First-principles data

With r2SCAN+SOC, we obtain for BaLi2AlS4 [#23] a density of states within about 0.2 eV of the Fermi level of 1.011 states/eV per atom.

Calculations on P [#10] (uniaxial strain ∥ [010]: +1%, transverse dimensions constant) with LDA yield a density of states within about 0.2 eV of the Fermi level of 0.036 states/eV per atom.

Calculations on TaMo2W3 [#123] (in the TaNb2W3 lattice) with vdW-DF2 yield a density of states within about 0.2 eV of the Fermi level of 0.502 states/eV per atom.

Calculations on Ti3TaN [#221] (in the Hf3TaN lattice) with SCAN yield a density of states within about 0.2 eV of the Fermi level of 0.651 states/eV per atom.

With BEEF-vdW, we obtain for Mo2IrZn [#123] (in the Fe2IrZn lattice) a density of states within about 0.2 eV of the Fermi level of 0.771 states/eV per atom and a mean Fermi velocity of 4.192 10⁵ m/s.

With PBEsol, we obtain for Ti3Cu [#223] (remark: doubtful: the average over energy may be far from the value at the Fermi level itself, and can even change the other way) a density of states within about 0.2 eV of the Fermi level of 1.260 states/eV per atom.

Calculations on HfZr2C [#65] with PBEsol+SOC yield a density of states within about 0.2 eV of the Fermi level of 0.606 states/eV per atom.

With N12-SX, we obtain for La2InSi [Fm-3m] (on the lattice of La2InGa) a density of states within about 0.2 eV of the Fermi level of 0.603 states/eV per atom and a mean Fermi velocity of 5.444 10⁵ m/s.

With MS0, we obtain for SrTaPt [P4/nmm] a density of states within about 0.2 eV of the Fermi level of 0.756 states/eV per atom.

Calculations on Ca5Mg [#187] with HSE06 yield a density of states within about 0.2 eV of the Fermi level of 0.985 states/eV per atom.

Calculations on cubic Laves phase NbCr2 ((001) plane strained biaxially by +1.5%) with HSE06 yield a density of states within about 0.2 eV of the Fermi level of 0.565 states/eV per atom, an energy relative to the unstrained cell of -0.440 meV/atom and a mean in-plane stress, positive in tension of -1.839 GPa.

With PBEsol, we obtain for Co2IrSi3 [P4/mmm] a density of states within about 0.2 eV of the Fermi level of 0.703 states/eV per atom, a shear modulus (Hill average) of 56.30 GPa, a Young's modulus (Hill average) of 156.9 GPa, an elastic constant C11 of 305.0 GPa, an elastic constant C12 of 204.0 GPa and an elastic constant C13 of 225.8 GPa.